DFT (PBEsol) predicts that cubic lithium thioantimonate [P-43m] (biaxially strained by -0.5% in the (001) plane) has a lowest optical-branch frequency at the BZ center (negative for an imaginary mode) of 113.1 cm^-1.

DFT (PBEsol) gives tetragonal AlNi2Mg [P4/mmm] a lowest optical-branch frequency at the BZ center (negative for an imaginary mode) of 171.1 cm^-1, a ρ_ph(300 K) in the ab plane of 6.241 μΩ·cm, a ρ_c (phonon-limited, 300 K) of 6.527 μΩ·cm, a dimensionless electron–phonon coupling λ_el-ph of 0.219 and a conduction-electron mean free path at 300 K of 15.83 nm.

DFT (PBEsol) predicts that tetragonal Ti2ZrScAs2 [I4mm] has a lowest optical-branch frequency at the BZ center (negative for an imaginary mode) of 131.0 cm^-1.

r2SCAN meta-GGA predicts that half-Heusler PtTiGe (biaxially strained by +0.8% in the (001) plane) has a lowest optical-branch frequency at the BZ center (negative for an imaginary mode) of 193.8 cm^-1.